Calculated properties

| Crystal | Symmetry | System | Method | Remark | Result |
|---|---|---|---|---|---|
| GeSeTe | P3m1 | 2D form, 3-layer-thick film | r²SCAN+D3(BJ) | - | cleavage energy 0.4 J m-2 |
| Hf₂IrMn₃Ti₂ | Pmmm | - | r²SCAN | doubtful | bulk modulus 151 GPa |